[HSE06] HgCd2ZnSb4 in I2_12_12_1: atomic volume = 40 Å^3/atom
[r2SCAN] LuOsSi3 in I4mm: atomic volume = 17 Å^3/atom